Simulation summary

When the reaction N-H* + Ru(EtCp)2 → N-Ru(EtCp)* + EtCpH (Ru(EtCp)2 = bis(ethylcyclopentadienyl)ruthenium) on a-Si3N4 with 4.3 NH2/nm² and 4.3 NH/nm² (1.16 nm² cell) is calculated with rev-vdW-DF2//r2SCAN+rVV10 (remark: not checked against measurements; its edge-sharing tetrahedra may be unusually reactive; one patch of a glass that a learned potential made; the slab has a lower form), the E(adsorbed products) − E(separated reactants) is 1.11 eV, the ΔE_rxn (separated reactants → separated products) is 1.67 eV and the byproduct desorption energy, E_des is 0.56 eV.

We ran r2SCAN+rVV10 on the reaction B2H6 → H* + B2H5* (dissociative adsorption) on bare Ru(0001) (1.01 nm² cell) (remark: not checked against measurements; other bonds change too) and found that its energy change on going from the separated reactants to the product is -3.67 eV.

We ran optB88-vdW//rev-vdW-DF2 on the reaction CH3N(CH)CH2* + O* → CH3N(CH)CH* + OH* on Mo(110) (remark: not checked against measurements) and found that its ΔE_r (each adsorbed species calculated separately) is 0.77 eV.

We ran rev-vdW-DF2//r2SCAN+rVV10 on the etch step *ReCl3 + *Cl → ReCl4(g) (the Re is an adatom, and takes Cl from the terrace) on Cl-covered Re(0001) (5.7 Cl atoms per nm² on the terrace) (1.05 nm² cell) (remark: not checked against measurements) and found that its reaction energy with the products still adsorbed is 0.02 eV and its reaction energy to the most stable adsorbed product state found is -0.33 eV.